Calculated properties

Task: estimate the optB88-vdW//r2SCAN+rVV10 result for (cyclopentadienyl)tris(dimethylamido)zirconium adsorbed on a full inhibitor layer of (dimethylamino)trimethylsilane (bound by SiMe3(NMe2) → SiC5H14N* + ½ H2; 2.0 per nm²), less one molecule per cell, on bare W(110) (1.48 nm² cell) (remark: not checked against measurements).
Answer: ΔE_ads for the molecularly adsorbed state (negative = stable) -1.79 eV

Q: What does HSE06-D3(BJ)//r2SCAN+rVV10 give for H2 adsorbed on amorphous HfO2 carrying chemisorbed O-Ru(C6H6)(chd·H)* (from Ru(C6H6)(chd) + O-H*, H added to chd), 6.7 OH per nm² (1.19 nm² cell) (remark: not checked against measurements; one patch of a glass that a learned potential made)?
A: The ΔE_ads for the molecularly adsorbed state (negative = stable) is -0.15 eV.

Q: What does RPBE//r2SCAN+rVV10 give for the reaction Ru(tmm)(CO)3 → Ru(CO)3* + tmm* (Ru(tmm)(CO)3 = tricarbonyl(trimethylenemethane)ruthenium) on bare Cu(111) surface (0.88 nm² cell) (remark: not checked against measurements)?
A: The reaction energy from the separated reactants to the adsorbed products is 1.12 eV.

Q: What does optB88-vdW//r2SCAN+rVV10 give for the reaction [C2H5S]* + Mo(CO)6 → [C2H5S]Mo(CO)5* + CO at a full inhibitor layer of ethanethiol (bound by EtSH → C2H5S* + ½ H2; 5.0 per nm²), less one molecule per cell, on pristine TiN(100) (1.78 nm² cell) (remark: not checked against measurements)?
A: The transition-state energy referenced to the reactants at infinite separation is 0.22 eV and the barrier height measured from the adsorbed state is 0.98 eV.

Q: What does HSE06-D3(BJ)//r2SCAN+rVV10 give for the reaction O-H* + Ru(EtCp)2 → O-Ru(EtCp)* + EtCpH (Ru(EtCp)2 = bis(ethylcyclopentadienyl)ruthenium) at a full inhibitor layer of (tert-butyl)(dimethylamino)dimethylsilane (bound by SiMe2(tBu)(NMe2) + H* → SiC6H15* + C2H7N; 2.1 per nm²) on amorphous SiO2 with 4.1×10¹⁴ OH/cm² (1.45 nm² cell) (remark: not checked against measurements; an unconfirmed saddle; one patch of a glass that a learned potential made; the slab has a lower form)?
A: The transition-state energy referenced to the reactants at infinite separation is 1.80 eV and the barrier height measured from the adsorbed state is 2.68 eV.

Task: estimate the transition-state theory on rev-vdW-DF2//r2SCAN+rVV10 result for the reaction [C6H12BO2]* + Ru(EtCp)2 → EtCp* + [C6H12BO2]Ru(EtCp)* (Ru(EtCp)2 = bis(ethylcyclopentadienyl)ruthenium) at a full inhibitor layer of pinacolborane (bound by HBpin → BC6H12O2* + ½ H2; 2.5 per nm²) on bare Ru(0001) surface (1.57 nm² cell, gas at 10 Pa) (remark: not checked against measurements; from a constrained structure, not a true saddle; with estimated vibrations).
Answer: base-10 logarithm of the unimolecular rate constant from the adsorbed state in s⁻¹ at 250 °C -46.5

Q: What does transition-state theory on optB88-vdW//r2SCAN+rVV10 give for the reaction O-H* + MoO2(acac)2 → O-MoO2(acac)* + Hacac (MoO2(acac)2 = bis(acetylacetonato)dioxomolybdenum) at a full inhibitor layer of bis(dimethylamino)dimethylsilane (bound by SiMe2(NMe2)2 + H* → SiC4H12N* + C2H7N; 1.8 per nm²) on amorphous Al2O3 with 7.2×10¹⁴ OH/cm² (1.11 nm² cell, gas at 10 Pa) (remark: not checked against measurements; a higher saddle may lie on the way; an unconfirmed saddle; crowded by its periodic images; one patch of a glass that a learned potential made; the slab has a lower form; with estimated vibrations)?
A: The log10 of the site-normalised net rate (s⁻¹) at 150 °C, parallel reactions not considered is -2.9, the log10 of the site-normalised net rate (s⁻¹) at 250 °C, parallel reactions not considered is -3.2 and the log10 of the site-normalised net rate (s⁻¹) at 350 °C, parallel reactions not considered is -3.4.